DFT results

| compound | system | method | remark | result |
|---|---|---|---|---|
| third transition state in the aqueous cleavage of the Si-N bond of Si(CH3)(NH2)2-NHSiH3 (a cluster model of SiCN) by HF with HCl | 3 further explicit waters, etchant at 1 mol/L, its parts already together, associative path; at this point: H transfer | B3LYP-D4/C-PCM | - | silicon–nitrogen separation along the bond to the leaving group 1.805 Å; imaginary frequency magnitude 692 cm⁻¹ |
| intermediate along the aqueous pathway breaking the Si–N bond of the Si3N4 model cluster Si(OH)3-NHSi(OH)3 with anionic H2F3⁻ | 3 further explicit waters, etchant at 1 mol/L, associative path; at this point: adduct | B3LYP-D4/C-PCM | - | silicon–nitrogen separation along the bond to the leaving group 2.013 Å; length of the new Si-F bond 1.699 Å; bond angle between the newly attached and departing groups 173 degrees |
| first transition state in the aqueous cleavage of the Si-N bond of Si(OH)F2-NHSiH3 (a cluster model of silicon nitride) by two HF | 3 further explicit waters, etchant at 1 mol/L, its parts already together, associative path; at this point: Si-F forms and H transfer | B3LYP-D4/C-PCM | - | silicon–nitrogen separation along the bond to the leaving group 1.690 Å; imaginary frequency magnitude 171 cm⁻¹; length of the partially formed Si-F bond 2.322 Å; bond angle between the attacking and departing groups 83 degrees |
| the second transition state in the aqueous cleavage of the Si-N bond of Si(CH2SiH3)(OH)2-NHSiH3 (a cluster model of SiCN) by OH⁻ with N(CH3)4⁺ | 3 further explicit waters, etchant at 1 mol/L, its parts already together, associative path; at this point: H transfer | B3LYP-D4/C-PCM | - | silicon–nitrogen separation along the bond to the leaving group 1.944 Å; imaginary frequency magnitude 1059 cm⁻¹ |
| second intermediate in the aqueous cleavage of the Si-N bond of Si(NH2)F2-N(SiH3)2 (a cluster model of silicon nitride) by F⁻ with NH4⁺ | 3 further explicit waters, etchant at 1 mol/L, its parts already together, associative path; at this point: adduct | B3LYP-D4/C-PCM | - | silicon–nitrogen separation along the bond to the leaving group 1.732 Å |
| the third intermediate in the aqueous cleavage of the Si-N bond of SiF3-NHSi(CH3)3 (a cluster model of SiCN) by water (helped by H3PO4) | 3 further explicit waters, etchant at 1 mol/L, associative path; at this point: adduct | B3LYP-D4/C-PCM | - | silicon–nitrogen separation along the bond to the leaving group 1.916 Å |
| the third transition state in the aqueous cleavage of the Si-N bond of Si(OH)3-N(CH3)SiH3 (a cluster model of SiCN) by F⁻ | 3 further explicit waters, etchant at 1 mol/L, associative path; at this point: H transfer | B3LYP-D4/C-PCM | - | silicon–nitrogen separation along the bond to the leaving group 2.074 Å; imaginary frequency magnitude 724 cm⁻¹ |
| the sixth transition state in the aqueous cleavage of the Si-N bond of Si(NH2)2-NH in the ring Si(NH2)2NH(SiH2NH)3 (a cluster model of silicon nitride) by water (helped by H3PO4) | 3 further explicit waters, etchant at 1 mol/L, associative path; at this point: H transfer | B3LYP-D4/C-PCM | - | silicon–nitrogen separation along the bond to the leaving group 1.801 Å; imaginary frequency magnitude 956 cm⁻¹ |
| first transition state (TS1) of Si–N bond cleavage by H2O, assisted by H3PO4, in the SiF3-NHSi(CH3)3 cluster model of SiCN in water | 3 further explicit waters, etchant at 1 mol/L, associative path; at this point: Si-O forms | B3LYP-D4/C-PCM | - | silicon–nitrogen separation along the bond to the leaving group 1.686 Å; imaginary frequency magnitude 141 cm⁻¹; length of the partially formed Si-O bond 2.288 Å; bond angle between the attacking and departing groups 83 degrees |
| TS3 (Si–N bond cleavage, Si nitride model cluster SiF3-N(SiH3)2, aqueous HF2⁻ etchant) | 2 further explicit waters, etchant at 1 mol/L, associative path; at this point: 2 H transfers | B3LYP-D4/C-PCM | - | silicon–nitrogen separation along the bond to the leaving group 1.851 Å; imaginary frequency magnitude 103 cm⁻¹ |
| aqueous-phase TS2 for Si-N bond dissociation of the silicon nitride cluster Si(NH2)2(OH)-NHSiH3 by F⁻ | 4 further explicit waters, etchant at 1 mol/L, associative path; at this point: H transfer | B3LYP-D4/C-PCM | - | silicon–nitrogen separation along the bond to the leaving group 1.937 Å; imaginary frequency magnitude 871 cm⁻¹ |
| fourth transition state in the aqueous cleavage of the Si-N bond of SiF3-NHSiH3 (a cluster model of silicon nitride) by HF2⁻ with NH4⁺ | 3 further explicit waters, etchant at 1 mol/L, its parts already together, associative path; at this point: 2 H transfers | B3LYP-D4/C-PCM | - | silicon–nitrogen separation along the bond to the leaving group 1.978 Å; imaginary frequency magnitude 483 cm⁻¹ |
| first intermediate in solution-phase (aqueous) Si-N bond cleavage of Si(NHSiH3)(OH)2-NHSiH3, a Si₃N₄ cluster model, by H3PO4 together with H3O⁺ | 3 further explicit waters, etchant at 1 mol/L, its parts already together, associative path; at this point: adduct | B3LYP-D4/C-PCM | - | silicon–nitrogen separation along the bond to the leaving group 1.745 Å |
| the first intermediate in the aqueous cleavage of the Si-N bond of SiF3-N(CH3)SiH3 (a cluster model of SiCN) by HF2⁻ | 3 further explicit waters, etchant at 1 mol/L, associative path; at this point: adduct | B3LYP-D4/C-PCM | - | silicon–nitrogen separation along the bond to the leaving group 1.740 Å |
| first transition state (TS1) of Si–N bond cleavage by H2O, assisted by H3PO4, in the Si(NH2)3-NHBH2 cluster model of SiBN in water | 3 further explicit waters, etchant at 1 mol/L, associative path; at this point: Si-O forms | B3LYP-D4/C-PCM | - | silicon–nitrogen separation along the bond to the leaving group 1.721 Å; imaginary frequency magnitude 38 cm⁻¹; length of the partially formed Si-O bond 3.209 Å; bond angle between the attacking and departing groups 84 degrees |
| first intermediate in the aqueous cleavage of the Si-N bond of Si(NHSiH3)(NH2)2-NH2 (a cluster model of silicon nitride) by HF with H3PO4 | 3 further explicit waters, etchant at 1 mol/L, its parts already together, associative path; at this point: adduct | B3LYP-D4/C-PCM | - | silicon–nitrogen separation along the bond to the leaving group 1.981 Å; length of the new Si-O bond 1.686 Å; bond angle between the newly attached and departing groups 89 degrees |
| second transition state in the aqueous cleavage of the Si-N bond of Si(NHSiH3)2(OH)-NHSiH3 (a cluster model of silicon nitride) by acetic acid | 3 further explicit waters, etchant at 1 mol/L, associative path; at this point: Si-N breaks | B3LYP-D4/C-PCM | - | silicon–nitrogen separation along the bond to the leaving group 2.454 Å; imaginary frequency magnitude 118 cm⁻¹ |
| gas-phase reaction SiH3N(CH3)2 + CH3CH(CH3)OH → SiH3OCH(CH3)2 + HN(CH3)2 | - | ωB97X-D3(BJ) | - | distance between the Si and N atoms of the reacting bond in the first reactant 1.72 Å; MBO of the reacting Si–N bond in reactant 1 1.11; Hirshfeld atomic charge on silicon in reactant 1 0.34 e; length of the reacting H–O bond in the second reactant 0.96 Å; H-O Mayer BO (reacting bond, reactant 2) 0.98 |
| the third transition state in the aqueous cleavage of the Si-N bond of Si(NH2)2(OH)-N(SiH3)2 (a cluster model of silicon nitride) by H2F3⁻ | 3 further explicit waters, etchant at 1 mol/L, associative path; at this point: Si-F forms | B3LYP-D4/C-PCM | the vibrations don't confirm a saddle | silicon–nitrogen separation along the bond to the leaving group 1.739 Å; imaginary frequency magnitude 25 cm⁻¹; length of the partially formed Si-F bond 2.964 Å; bond angle between the attacking and departing groups 170 degrees |
| second transition-state structure of Si-N bond rupture in aqueous Si(OH)F2-NHSiH3 (Si₃N₄ cluster) by HF2⁻ plus NH4⁺ | 3 further explicit waters, etchant at 1 mol/L, its parts already together, associative path; at this point: 2 H transfers | B3LYP-D4/C-PCM | - | silicon–nitrogen separation along the bond to the leaving group 1.795 Å; imaginary frequency magnitude 910 cm⁻¹ |
| the first transition state in the aqueous cleavage of the Si-N bond of Si(NH2)3-NH2 (a cluster model of silicon nitride) by water | no further explicit waters, etchant at 1 mol/L, associative path; at this point: Si-O forms and H transfer | B3LYP-D4/C-PCM | - | silicon–nitrogen separation along the bond to the leaving group 1.864 Å; imaginary frequency magnitude 212 cm⁻¹; length of the partially formed Si-O bond 2.479 Å; bond angle between the attacking and departing groups 71 degrees |
| TS2 (Si–N bond cleavage, SiCN model cluster Si(NH2)3-N(CH3)SiH3, aqueous HF + H3O⁺ etchant) | 3 further explicit waters, etchant at 1 mol/L, its parts already together, associative path; at this point: 2 H transfers | B3LYP-D4/C-PCM | - | silicon–nitrogen separation along the bond to the leaving group 1.725 Å; imaginary frequency magnitude 606 cm⁻¹ |
| first transition state in the aqueous cleavage of the Si-N bond of Si(OSiH3)2(NH2)-NHSiH3 (a cluster model of silicon oxynitride) by HF with H3PO4 | 3 further explicit waters, etchant at 1 mol/L, its parts already together, associative path; at this point: Si-O forms | B3LYP-D4/C-PCM | - | silicon–nitrogen separation along the bond to the leaving group 1.688 Å; imaginary frequency magnitude 35 cm⁻¹; length of the partially formed Si-O bond 2.481 Å; bond angle between the attacking and departing groups 79 degrees |